* α-cristobalite SiO2(101) with 4.9 single silanols per nm², C atom (bonded to 3 H and O; one of 3 alike) of intact adsorbed Al(OMe)3, coverage 0.61 per nm²: r2SCAN on r2SCAN+rVV10 geometries atoms-in-molecules (AIM) charge on C in the ground state 0.49 e, QTAIM charge of C in the presence of the core hole, including the hole's charge -0.54 e, screening electrons gained by the adsorbate with the core hole (Bader count, which overstates charge transfer) 0.06, range (max − min) of C 1s shifts over like atoms in the initial-state approximation 0.20 eV
* the reaction WF5* → WF4* + F* on Si-terminated tetragonal WSi2(112): RPBE//rev-vdW-DF2 (remark: this method puts whole depositions too far uphill) surface reaction energy ΔE, each adsorbate in its own cell -0.89 eV
* wurtzite AlN alloyed with Ca and Si at 8.33% and 8.33% of the cation sites, respectively, (0001)-oriented film at -3% biaxial strain, single Al40Ca4Si4N48 special quasirandom structure: PBEsol (remark: the same calculation in r2SCAN+rVV10 missed its lab check) electromechanical coupling coefficient k_t² 2.9 %
* 4L MoS2 (AbA/BcB/AbA/BcB), stacking listed bottom to top, anions in uppercase: LDA (remark: not checked against measurements) VBM relative to the vacuum level above -5.473 eV, conduction band edge with respect to the vacuum level above the slab -4.615 eV
* the gas-phase dissociative ionization e⁻ + SiF3(NEt2) → SiF2(NEt2) + F⁺ + 2 e⁻: ωB97M-V//ωB97X-D3(BJ) (remark: not checked against measurements) thermochemical threshold at 0 K 24.45 eV
* wurtzite AlN alloyed with Zn and W at 25% and 8.33% of the cation sites, respectively, zero external stress, random alloy modelled by one Al32Zn12W4N48 SQS, no domain walls: HSE06 (remark: the same calculation in r2SCAN+rVV10 missed its lab check) piezoelectric strain constant d33 5.7 pm/V, piezoelectric strain constant d31 -2.2 pm/V, piezoelectric strain constant d15 -2.6 pm/V, effective thin-film piezoelectric constant d33,f, clamped in plane, along c 4.22 pm/V
* HCl adsorbed on Al/Rh-terminated RhAl(110): detailed balance with unit sticking on rev-vdW-DF2 (remark: this method missed its lab check on binding energies; some starts fell apart, so it may be short-lived) log10 k_des(200 °C) in s⁻¹ 11.3, log10 k_des(300 °C) in s⁻¹ 11.6, log10 k_des(400 °C) in s⁻¹ 11.9
* InMe3 adsorbed on β-Si3N4(0001) with 6.0 OH and 6.0 NH per nm², coverage 0.67 per nm², intact: r2SCAN+rVV10 (remark: the surface is metastable, as it has a lower form) shortest bond length between an In atom of the adsorbate and an O atom of the surface 2.40 Å, largest adsorption-induced change in In-C bond length 0.021 Å
* gas-phase dissociation GaH2(SiMe3)⁻ → GaH2 + SiMe3⁻: ωB97M-V//ωB97X-D3(BJ) (remark: not checked against measurements) ΔE_diss(0 K) 2.57 eV
* As-substituted 2H-MoS2 (P63/mmc, 2.08% of S replaced, N_As = 7.7×10²⁰ cm⁻³), layered bulk crystal, periodic neutral dopants, pristine r2SCAN+rVV10 cell, no SOC: r2SCAN on r2SCAN+rVV10 geometries (remark: not checked against measurements) energy of the conduction valley at K relative to the band edge (undoped host) 0.064 eV, change on doping in the energy of the conduction valley at K relative to the band edge 0.021 eV
* La/Ta co-doped tetragonal Hf0.5Zr0.5O2 (P42/nmc) with 6.25% La and 6.25% Ta on the cation sites, zero stress, one Hf14Zr14La2Ta2O64 special quasirandom structure (SQS): HSE06 on r2SCAN+rVV10 geometries (remark: the same calculation in r2SCAN+rVV10 missed its lab check) relative energy with respect to the ferroelectric Pca2_1 phase 27.7 meV per formula unit
* chlorine–germanium neutral-atom pair in isolation, lowest-energy state found, zero impact parameter, as a function of c.m. collision energy: scalar-relativistic LDA (remark: not checked against measurements) minimum interatomic separation R_min in a collision at 1 eV 1.592 Å, minimum interatomic separation R_min in a collision at 3 eV 1.538 Å, minimum interatomic separation R_min in a collision at 10 eV 1.412 Å, minimum interatomic separation R_min in a collision at 30 eV 1.226 Å, minimum interatomic separation R_min in a collision at 100 eV 0.961 Å, minimum interatomic separation R_min in a collision at 300 eV 0.719 Å
* unsupported (101) nanosheet comprising 5 cationic layers of t-ZrO2 (P42/nmc), Miller indices referred to a 3.6 × 3.6 × 5.2 Å cell, 1 HCl adsorbed per 45 Å² surface cell on each side: r2SCAN+rVV10 (remark: not checked against measurements; sensitive to the arrangement of H; the k-mesh can miss a band edge) electron affinity from the bulk CBM, averaged over both surfaces 3.55 eV
* freestanding anatase-phase (I41/amd) TiO2 nanosheet with (110) faces and 12 cation layers, clean surface: r2SCAN+rVV10 (remark: not checked against measurements) average Bader charge per cation in cation layer 1 from each surface, both sides averaged 2.21 e, average Bader charge per cation in cation layer 2 from each surface, both sides averaged 2.28 e, average Bader charge per cation in cation layer 3 from each surface, both sides averaged 2.35 e, average Bader charge per cation in cation layer 4 from each surface, both sides averaged 2.35 e, average Bader charge per cation in cation layer 5 from each surface, both sides averaged 2.36 e, average Bader charge per cation in cation layer 6 from each surface, both sides averaged 2.35 e
* gaseous HfOBr, name: bromooxohafnium: r2SCAN-D4//ωB97X-D3(BJ) (remark: not checked against measurements) ionization energy without geometry relaxation 7.75 eV, first adiabatic ionization energy 7.62 eV, vertical electron affinity 1.63 eV, adiabatic electron affinity 1.67 eV, negative-ion vertical detachment energy 1.79 eV
* formation of Si(OH)4 and Zr(OH)4 from H2O and Zr(OH)3(OSi(OH)3) in an aqueous medium, solutes in molecular (undissociated) form, 1 M in pure water, implicit solvation only: PBE0-D3(BJ)/SMD//B3LYP-D4 (remark: checked against only a few measurements) Gibbs free energy of reaction at 25 °C 13.3 kJ mol⁻¹
* aqueous-phase Si–C scission by F⁻ in the SiF3-CH2SiH3 cluster model of SiC or SiCO, 3 additional explicit waters, etchant concentration 1 mol/L, associative mechanism, alternative to the lowest-energy path located: ωB97M-V/SMD//B3LYP-D4 (remark: this method missed its lab check; rough, as a constrained structure stands in for a saddle) largest free energy barrier at 25 °C measured from the reactants or any preceding minimum 127.6 kJ mol⁻¹
* Pt(111) clean surface, reaction SiMe3* → SiMe2* + Me* (further dissociation; following SiMe3(NMe2) → SiMe3* + NMe2*; the grafted Si is bonded to one Pt of the surface), surface supercell of 1.07 nm²: transition-state theory on rev-vdW-DF2//r2SCAN+rVV10 (remark: not checked against measurements; its electronic state is in doubt) log₁₀ of the first-order rate constant for crossing the barrier from the start of the path, in s⁻¹, at 100 °C 5.2, log₁₀ of the first-order rate constant for crossing the barrier from the start of the path, in s⁻¹, at 200 °C 6.7, log₁₀ of the first-order rate constant for crossing the barrier from the start of the path, in s⁻¹, at 300 °C 7.7, log₁₀ of the first-order rate constant for crossing the barrier from the start of the path, in s⁻¹, at 400 °C 8.5
* monoanion [CoCl3(H2O)3]⁻ in water solution, distorted octahedral, quartet: B3LYP-D4/C-PCM with no outer waters bond length r(O-H) at the H bearing the most positive charge 0.972 Å, zero-point energy (ZPE) 197.4 kJ mol⁻¹, number of atoms directly bonded to the cobalt atom 6
* first intermediate in the aqueous cleavage of the Si-N bond of Si(NHSiH3)2F-NHSiH3 (a cluster model of silicon nitride) by water (helped by F⁻), 3 further explicit waters, etchant at 1 mol/L, associative path; at this point: adduct: B3LYP-D4/C-PCM Si–N distance to the leaving group 1.758 Å, new Si–O bond length 1.839 Å, angle θ between the newly formed bond and the bond to the leaving group (LG) 90 deg
* Cl substituting for Si at the coincidence interface of tetragonal WSi2(110) with Ti-terminated TiN(111), 1 solute per 0.71 nm², 4:9 surface unit cell match, twist angle 0.2°, TiN strain 1.2% and 0.4%: r2SCAN (remark: this method missed its lab check; an idealized interface, with no sites tried inside the TiN; the conductor would break within itself first) ΔW_sep per solute atom (Rice-Wang), solute on the TiN fracture surface, negative for embrittlement -5.02 eV, shift in the work of separation per unit interface area due to segregation, for cleavage leaving the solute on TiN -1.13 J m-2
* 4H-SiC (P63mc), vacancy of Si next to interstitial F, 4H polytype, charge 0, spin 3/2, on the hexagonal site of Si, about Cs symmetry, nucleus: F with 1 C at 1.44 Å, part of the defect, 2.45 Å from the atom with the most spin: DD-PBE0 on HSE06 geometries (remark: a state with opposed spins is lower; not HSE06's ground state) ¹⁹F isotropic hyperfine interaction A_iso 356 MHz, ¹⁹F axial hyperfine parameter (A∥ − a_iso)/2 -18.6 MHz, net unpaired spin inside the atomic Voronoi polyhedron 0.132 electrons
* Ga-doped 4H-SiC (P6₃mc, 1.3×10²¹ cm⁻³, 2.78% of C sites substituted), neutral dopants periodically arranged on hexagonal sites (4 Si neighbors, symmetry 3m), undoped lattice constants from r2SCAN, SOC omitted: TASK on r2SCAN geometries (remark: not checked against measurements; another form is close in energy, and other methods may prefer it) band velocity relative to the undoped band's (corrected for the array's band folding, valence band, at the level that one hole per dopant would reach) 0.92, unfolded valence-band spectral weight retained at the filling level for one hole per dopant atom 73 %, share of the band on Ga (valence band, at the level that one hole per dopant would reach) 0.7 %, share of the band on the replaced atom before doping (valence band, at the level that one hole per dopant would reach) 2.1 %
* *C2H2 → *CHC + *H on the Ni/Si-terminated NiSi(111) facet: RPBE//rev-vdW-DF2 forward barrier Ea,fwd, referenced to the adsorbed reactant 2.07 eV, apparent activation energy relative to the gas-phase reactant -0.17 eV